Hf2InN [P6_3/mmc] was studied in r²SCAN, where its magnetization M equals 0.0 μ_B/atom.